Calculated properties

Within r²SCAN+rVV10, the (100) surface plane of tetragonal CdSnWO6 (#102) (d_slab = 4.8 Å) is found to have an ionization energy of 7.7 eV.